Formula & Symmetry & Functional & Energy of formation [eV per atom] \\
\hline
Al3Pt & Pm-3n, cubic & LDA & -0.54 \\
RbCaAs & P4/nmm & PET-MAD-S 1.6 (machine-learned potential) & -1.05 \\